Q: What does HSE06 + spin-orbit coupling give for C for Ge in plane 2 (site 5, with 3 Ge and 1 Si as neighbours) at a contact of amorphous Ti0.50(Si,Ge)0.50 on Si0.5Ge0.5, wide sample 9?
A: The energy of segregation from the bulk is 0.27 eV and the change in n-type Schottky barrier height is 0.022 eV.

Q: What does HSE06 + spin-orbit coupling give for Ga for Si in plane 1 (site 3, with 4 Ti and 2 Si as neighbours) at a contact of amorphous Ti0.50Si0.50 on Si, sample 6?
A: The energy of segregation from the bulk is -1.17 eV and the change in n-type Schottky barrier height is 0.06 eV.

Q: What does HSE06 + spin-orbit coupling give for Se substituting for Si in plane 5 (site 8, 4 Si neighbors) at the a-Ti0.50Si0.50/Si interface, wide sample 1?
A: The energy of segregation from the bulk is -0.2 eV and the change in n-type Schottky barrier height is -0.362 eV.

Task: estimate the r²SCAN (VASP, relaxed) result for P_Si at the a-Ti0.33Si0.67/Si contact (plane 3, site 1, 4 Si neighbours, sample 2).
Answer: energy of segregation from the bulk -0.6 eV, change in n-type Schottky barrier height -0.555 eV and volume expansion caused by the dopant 0.793 Å^3